Simulation summary

Within r2SCAN meta-GGA, S solute atom at the [1-10]-axis Σ11 symmetric tilt CSL boundary on the (113) plane of fcc Cu (X_Cu substitutional at the GB, distance to GB plane 2.2 Å, one X atom per 0.85 nm²) (remark: this method missed its lab check) is found to have a segregation energy from a substitutional site in bulk Cu (negative if bound) of -0.09 eV.
Within RPBE ΔSCF on r²SCAN+rVV10 geometries, a surface Si atom (bonded to 3 Co and 3 Si, and to O of the adsorbate; 0.1 Å below the adsorbate-free surface's top heavy atom) beside reacted HCOOH (split into OH (on Si) and CHO (on Co and Si)) on bare CoSi2(111), ending in a Si-Co-Si trilayer (coverage 0.91 per nm²) (remark: its lab check passed, but had no case like this; other products may be lower) is found to have a core-level Si 2p3/2 binding energy (from the Fermi level, calibrated to one measured line) of 99.78 eV and a core-level Si 2p3/2 binding-energy shift (relative to the substrate's own line) of 0.28 eV.
The reaction Si-O + H2O → Si-OH + H-O of one molecule with one Si-O bond in SiO2 (amorphous, low density) (TS, one representative site with initial d(Si–O) = 1.63 Å and ∠Si–O–Si = 136°, attacked Si neighbors 4 O, leaving O neighbors 2 Si) was studied in r²SCAN+rVV10 (remark: the glass is a bond-switching model), where its imaginary wavenumber with the rest of the glass held still equals 186 cm-1, its distance from the attacked Si to the leaving O equals 1.94 Å, its distance from the attacked Si to the molecule's O equals 1.77 Å, its distance from the molecule's O to the transferred H equals 1.39 Å and its distance from the leaving O to the transferred H equals 1.07 Å.
The reaction [C5H7O2]* + HfCp(NMe2)3 → NMe2* + [C5H7O2]Hf(C5H5)(NMe2)2* (HfCp(NMe2)3 = (cyclopentadienyl)tris(dimethylamido)hafnium) at a full inhibitor layer of acetylacetone (enol) (bound by Hacac + OH* → C5H7O2* + H2O; 3.3 per nm²), less one molecule per cell, on amorphous HfO2 with 6.7 OH per 100 Å² of surface (at a gas pressure of 10 Pa, in a 1.19 nm² simulation cell) was studied in transition-state theory on optB88-vdW//r²SCAN+rVV10 (remark: not checked against measurements; a higher saddle may lie on the way; from a constrained structure, not a true saddle; one patch of a glass that a learned potential made; with estimated vibrations), where its log10 of the rate constant of the reaction from the adsorbed state in s⁻¹ (250 °C) equals -14.5.
Ge on Si's site next to a vacancy of Si in diamond cubic Si in Fd-3m (net spin 0 μB at charge 0 and 1 μB at charge -1, in a metastable form at charge -1) was studied in HSE06 hybrid DFT (remark: the spin is unsure; such barriers missed their lab check, and real ones can be far lower), where its Marcus capture barrier (electron capture at charge 0) equals 0.05 eV and its Marcus capture barrier (hole capture at charge -1) equals 0.39 eV.
oxygen vacancy (V_O) in amorphous InGaZnO4 quenched at 270 K/ps (number of atoms: 168, sample index: 7, Fermi level: CBM, reference: ½O2) was studied in HSE06 (relaxed in HSE06) (remark: a learned potential made the glass; not checked against measurements; corrected for the glass's own relaxation), where its formation energy at the most stable site (charge +2) equals 2.02 eV.
The point defect Ca_In in bixbyite In2O3 (C2 site of the In sublattice, net charge -1) was studied in r2SCAN meta-GGA, where its displacement of Ca from the lattice site equals 0.00 Å.
Al(CH2CHCH2)(C2H5)2 on the Al/Ir-terminated (110) surface of IrAl was studied in detailed balance with unit sticking on rev-vdW-DF2 (remark: this method missed its lab check on binding energies), where its log10 of the desorption rate constant in s⁻¹ (200 °C) equals -10.3, its log10 of the desorption rate constant in s⁻¹ (300 °C) equals -5.0 and its log10 of the desorption rate constant in s⁻¹ (400 °C) equals -1.2.
the gas-phase reaction Ge(NH2)2 → Ge(NH2) + NH2 was studied in r²SCAN-D4//PBE0-D3(BJ) (remark: not checked against measurements), where its bond dissociation enthalpy at 298 K equals 340.0 kJ/mol.
splitting of CH3N(CH3)CH2CN(CH3)CH3* into CH3N(CH3)CH2C* + N(CH3)2* on the mixed aluminum/nickel-terminated NiAl(110) surface was studied in harmonic transition-state theory on optB88-vdW//rev-vdW-DF2 (remark: the same calculation in rev-vdW-DF2 missed its lab check on barriers), where its log10 of the forward rate constant in s⁻¹ (200 °C) equals 7.6, its log10 of the forward rate constant in s⁻¹ (300 °C) equals 8.7, its log10 of the forward rate constant in s⁻¹ (400 °C) equals 9.5 and its log10 of the backward rate constant in s⁻¹ (300 °C, per site at unit coverages) equals 5.0.
the gas-phase dissociation FeCpCl(CO)2 → FeCpCl(CO) + CO was studied in PBE0-D3(BJ)//ωB97X-D3(BJ) (remark: not checked against measurements; a ground state's spin is unsure), where its bond dissociation energy at 0 K equals 0.95 eV.
Within ωB97M-V//r²SCAN+rVV10, the etch reaction GaF3(s) + 3 HNMe2(g) → Ga(NMe2)3(g) + 3 HF(g) of periodic bulk crystal of GaF3 in R-3c (remark: only r2SCAN+rVV10 has a lab check's verdict) is found to have an overall reaction energy per atom removed of 4.17 eV.
Within DD-PBE0, H interstitial in amorphous In-Ga-Zn-O (In:Ga:Zn = 1:1:2) (Fermi level at the conduction band edge, relative to ½H2) (remark: a learned potential made the glass; not checked against measurements) is found to have a standard deviation over samples of the formation energy at the most stable site (charge +1) of 0.15 eV and a standard deviation over samples of the formation energy at the most stable site (charge -1, counting only the hydride at -1) of 0.21 eV.
Within HSE06 (partly with r²SCAN force constants) + T-matrix and Boltzmann transport, the point defect Al_i in c-BP (1E20 defects/cc, defect charge +3, free-carrier scattering off) (remark: the same calculation in r2SCAN missed its lab check on dopants that give free carriers; from a small supercell, whose images affect the defect strongly) is found to have a mean phonon-defect scattering rate (1.5 THz) of 0.041 ns⁻¹, a mean phonon-defect scattering rate (2 THz) of 0.14 ns⁻¹, a mean phonon-defect scattering rate (3 THz) of 0.80 ns⁻¹, a mean phonon-defect scattering rate (4 THz) of 3.2 ns⁻¹, a mean phonon-defect scattering rate (6 THz) of 35 ns⁻¹ and a mean phonon-defect scattering rate (8 THz) of 100 ns⁻¹.
the surface step C2H5* + O* → C2H4* + OH* on the (111) face of molybdenum was studied in RPBE//rev-vdW-DF2 (remark: not checked against measurements), where its reaction energy (each species adsorbed separately) equals 0.10 eV.
Within rev-vdW-DF2, detachment of C6H6 from surface-bound Ru(C6H6), with both C6H6 and Ru staying adsorbed, on Ru(10-15) is found to have a Ru-C distance in the transition state (breaking bond) of 3.14 Å, a magnitude of the transition state's imaginary frequency (rigid slab) of 31 cm-1, a net Bader charge on the adsorbate in the transition state of -0.49 e and a zero-point correction to the forward barrier of -0.07 eV.
Within HSE06 hybrid DFT, Er-substituted wurtzite AlN (41.7% cation-site substitution) (unstressed single-domain crystal, disorder represented by a single Al28Er20N48 quasirandom cell) (remark: not checked against measurements) is found to have a piezoelectric constant e33 of 2.22 C/m², a piezoelectric constant e31 of -0.73 C/m², a piezoelectric constant e15 of -0.33 C/m² and a piezoelectric constant e31,f of a clamped film of -2.11 C/m².
an O vacancy near the interface of amorphous Al2O3 on amorphous SiO2 (0.5 Å into the amorphous SiO2 from interface 1, total charge +1, reaction: H in the O vacancy → the vacancy + H on a nearby anion) was studied in HISS (remark: one path at one site in one model; more than one step, with one saddle converged; not checked against measurements), where its forward barrier equals 2.01 eV.
Within r²SCAN ΔSCF on HSE06 geometries, a Hf atom (bonded to 6 O at 2.04 to 2.24 Å; 2.3 Å from the defect's centre; 3.7 Å into the amorphous HfO2 from the interface) at an O vacancy (charge +1; spin moment 1 μB; 4.1 Å into the amorphous HfO2 from the interface) in a stack of amorphous HfO2 on amorphous Al2O3 (remark: atoms' shifts narrowly missed their lab check; one small model of the interface; the mean of any spin-split line; includes a wider rearrangement of the stack; includes a move of the unpaired electrons, which photoemission may not show; the frozen core made Hf's shifts 21% too large in test molecules) is found to have a core-level Hf 4f binding-energy shift (relative to the same atom without the defect) of -0.58 eV.
Within r²SCAN-D4//ωB97X-D3(BJ), the gas-phase ion-pair formation e⁻ + AlCl2(NEtMe) → AlCl2⁻ + NEtMe⁺ (rearranged) + e⁻ (remark: not checked against measurements) is found to have a thermochemical threshold energy at 0 K of 6.93 eV.
Within DFT-LDA, HfO2 in the tetragonal P42/nmc phase with 25% germanium substitution on the cation sublattice (fully relaxed, single Hf24Ge8O64 SQS) (remark: not checked against measurements; the tetragonal cell is distorted, and is tetragonal only on average) is found to have a shortest edge of the pseudocubic cell of 4.904 Å, a middle edge of the pseudocubic cell of 4.960 Å and a longest edge of the pseudocubic cell of 5.195 Å.
The point defect Bi_Ga in monoclinic Ga2O3 (minimum-energy configuration at every charge state) was studied in r2SCAN meta-GGA (remark: not checked against measurements), where its lowest principal value of the elastic dipole (positive if it expands the crystal) (charge +2, Fermi level at the valence band top) equals 9.5 eV, its middle principal value of the elastic dipole (positive if it expands the crystal) (charge +2, Fermi level at the valence band top) equals 13.5 eV and its highest principal value of the elastic dipole (positive if it expands the crystal) (charge +2, Fermi level at the valence band top) equals 14.7 eV.
The reaction MoO2Cl2 → MoO2Cl* + Cl* at a full inhibitor layer of butanal (bound by butanal → C4H7O* + H*; 3.8 per nm²), less one molecule per cell, on clean (001) surface of C54-TiSi2 (at a gas pressure of 10 Pa, in a 1.57 nm² simulation cell) was studied in transition-state theory on rev-vdW-DF2//r²SCAN+rVV10 (remark: not checked against measurements; an unconfirmed saddle; other bonds change too; the inhibitors move aside, over an unknown barrier; the slab has a lower form; with estimated vibrations), where its log10 of the reverse rate constant in s⁻¹ (400 °C) equals 2.7.
The reaction Ru(EtCp)(dmpd) → Ru(EtCp)* + dmpd* (Ru(EtCp)(dmpd) = (2,4-dimethylpentadienyl)(ethylcyclopentadienyl)ruthenium) at a full inhibitor layer of acetic acid (bound by AcOH → C2H3O2* + ½ H2; 5.6 per nm²), less one molecule per cell, on clean TiN (100) facet (at a gas pressure of 10 Pa, in a 1.78 nm² simulation cell) was studied in transition-state theory on r²SCAN+rVV10 (remark: not checked against measurements; from a constrained structure, not a true saddle; with estimated vibrations), where its Arrhenius activation energy of the reaction from the adsorbed state (250 °C) equals 3.31 eV, its log10 of the prefactor of the reaction from the adsorbed state in s⁻¹ (250 °C) equals 13.6, its log10 of the rate constant of the reaction from the adsorbed state in s⁻¹ (250 °C) equals -18.3 and its log10 of the reaction probability per collision (250 °C) equals -25.9.
The point defect Si_i in rutile F2Mg was studied in HSE06 hybrid DFT, where its distance from the Si atom to its nearest neighbour, F (charge +4) equals 1.67 Å, its distance from the Si atom to its nearest neighbour, F (charge +2) equals 1.68 Å, its distance from the Si atom to its nearest neighbour, F (charge +1) equals 1.81 Å, its distance from the Si atom to its nearest neighbour, F (charge 0) equals 1.92 Å, its distance from the Si atom to its nearest neighbour, F (charge -2) equals 2.11 Å and its distance from the Si atom to its nearest neighbour, Mg (charge -3) equals 2.50 Å.
Within transition-state theory on r²SCAN+rVV10, the reaction Ru(chd)(CO)3 → Ru(chd)(CO)2* + CO* (Ru(chd)(CO)3 = tricarbonyl(1,3-cyclohexadiene)ruthenium) on clean Pt(111) (at a gas pressure of 10 Pa, in a 1.07 nm² simulation cell) (remark: this method missed its lab check on sticking probabilities; a lower path may exist; its electronic state is in doubt; the adsorbed molecule has a nearly broken bond) is found to have a log10 of the net rate per site in s⁻¹, ignoring competing reactions (150 °C) of 4.2, a log10 of the net rate per site in s⁻¹, ignoring competing reactions (250 °C) of 4.2, a log10 of the net rate per site in s⁻¹, ignoring competing reactions (350 °C) of 4.1 and a log10 of the net rate per site in s⁻¹, ignoring competing reactions (450 °C) of 4.1.
Within PBE0-D3(BJ)//ωB97X-D3(BJ), the exchange reaction PtF6(g) + AlCl3(g) → PtClF5(g) + AlCl2F(g) (remark: not checked against measurements; strong spin-orbit coupling is left out) is found to have a reaction enthalpy at 298 K of -100.5 kJ/mol.
Zn at the coincidence interface of Cu(111) with β-Si3N4(0001) (one solute atom per 0.50 nm², matched at 9:1 surface cells, rotated by 0°, Si3N4 strained by -0.3% and -0.3%) was studied in RPBE (remark: the same calculation in r2SCAN missed its lab check; an idealized interface, with no sites tried inside the Si3N4; the conductor would break within itself first; the fracture surfaces are metastable; includes a transfer of charge that parted faces wouldn't have), where its Rice-Wang change in the work of separation per solute atom (negative if embrittling) (solute on the Si3N4 fracture surface) equals 0.01 eV.
The reaction Hf(CH3COO)2* + CH3COOH(g) → Hf(CH3COO)3* + H* (on O) at a top Hf atom (originally bonded to 6 O) on clean (-111)-oriented slab of monoclinic HfO2 (in-plane supercell area: 1.31 nm2) was studied in r²SCAN+rVV10 (remark: not checked against measurements; a state may be metastable), where its reaction energy of the ligand's uptake equals -2.03 eV.
Within a collision-limit estimate on PBE0-D3(BJ), the gas-phase reaction B(NMe2)2 → B(NMe2) + NMe2 (remark: not checked against measurements) is found to have a log10 of an upper bound on the high-pressure rate constant in s⁻¹ (200 °C) of -18.4, a log10 of an upper bound on the high-pressure rate constant in s⁻¹ (300 °C) of -11.9 and a log10 of an upper bound on the high-pressure rate constant in s⁻¹ (400 °C) of -7.3.
the aqueous cleavage of the Zn-O bond of Zn(OH)(H2O)2-OZn(OH)(H2O)2 (a cluster model of an oxide of In, Ga, Zn or Sn, such as IGZO or ITO) by HF2⁻ with NH4⁺ (1 M pre-complexed etchant, +3 explicit H2O, new metal-ligand bond forms first) was studied in ωB97M-V/SMD//B3LYP-D4 (remark: this method missed its lab check; the change with temperature is unreliable; the metal has fewer neighbors than in many solids, so may react far more easily than its film; the metal may hold too few waters; ωB97M-V's barriers on metals are below measured ones; forms with a further bridge, which can be much lower, were left out), where its Gibbs energy barrier at 80 °C (largest rise from the reactants or any minimum reached first, even off the path) equals 38.6 kJ/mol and its log10 of the Eyring rate per bond in s⁻¹ (80 °C, 1 mol/L of preassociated etchant) equals 7.2.
Within GGA-PBEsol, Nb segregated to the coincidence interface between Mo(110) and TiN(001) (interfacial solute density of one atom per 0.84 nm², 12:10 surface cells in coincidence at 26.2°, TiN side strained by -1.9% and -4.1%) (remark: not checked against measurements; an idealized interface, with no sites tried inside the TiN) is found to have a segregation energy from a substitutional site in bulk Mo (negative if bound) (most stable site) of -0.24 eV.